First-principles data

Compound	Space group	Functional	Result
RbAuC2	P4/mmm	HSE06	computed least direct gap 3.09 eV; computed band gap with spin-orbit coupling 2.60 eV; computed least direct gap with spin-orbit coupling 2.72 eV
Cs2N2Br	C2/m, #12	HSE06	computed band gap 1.2 eV
cesium lithium manganese oxide Cs2LiMnO4	Cmc21, #36	r2SCAN+U	mean Bader basin volume (Cs) 33.8 Å³; mean Bader basin volume (Li) 3.0 Å³; mean Bader basin volume (Mn) 7.8 Å³; mean Bader basin volume (O) 17.5 Å³
NaV2SbO8	C2/m, #12	r2SCAN	distance to the next valence band 0.27 eV
MgInAl2 intermetallic	P4mm, #99	r2SCAN	interband ε2 (0.5 eV) 89; interband ε2 (0.75 eV) 46; interband ε2 (1 eV) 44; interband ε2 (1.25 eV) 56; interband ε2 (1.5 eV) 51; interband ε2 (2 eV) 20
V14Cr intermetallic	P42/mnm, #136	r2SCAN	states at the Fermi level 0.71 per eV per atom
ZrCo2Zn intermetallic	Fm-3m, #225	r2SCAN	mean Bader charge (Zr) 1.41 e; mean Bader charge (Co) -0.65 e; mean Bader charge (Zn) -0.10 e
Pd8PtAs2	C2/m	r2SCAN	mean Bader basin volume (Pd) 15.3 Å³; mean Bader basin volume (Pt) 18.1 Å³; mean Bader basin volume (As) 14.0 Å³
Sr5Ca3Mn3Ti5O24	P1, #1	r2SCAN+U	magnetisation 0.077 T
Ti5MoIr6 intermetallic	Immm, #71	r2SCAN	energy of formation -0.9 eV/atom
ZrNiPd2 intermetallic	P4/mmm, #123	r2SCAN	permittivity at 633 nm (ε1) 16; permittivity at 633 nm (ε2) 56
sodium neptunium vanadium oxide Na2NpVO6	C2/m, #12	r2SCAN shifted to the HSE06 gap	refractive index at 589 nm (at 57° from c) 2.34; refractive index at 589 nm (nearly perpendicular to the ac plane) 2.46; refractive index at 589 nm (at 23° from a) 2.50
Hf2Co	Pnma	r2SCAN	wavelength (dip in reflectance) 560 nm; reflectance (dip in reflectance) 49 %
LaFe4Al intermetallic	Cmmm, #65	r2SCAN	volume 16 Å³/atom
Na3Sr2TaO6	C2/m	r2SCAN	electron mass (at 12° from the normal to the ab plane) 0.41 m_e; electron mass (along b) 0.63 m_e; electron mass (at 12° from a) 0.66 m_e
V6MoAl	Amm2	r2SCAN	field gradient Vzz (Mo) -3.87 ×10²¹ V/m²; field gradient's asymmetry (Mo) 0.66; quadrupole coupling size (Mo) 2.06 MHz; highest NQR line (Mo) 0.576 MHz; field gradient Vzz (Al) -0.68 ×10²¹ V/m²; field gradient's asymmetry (Al) 0.40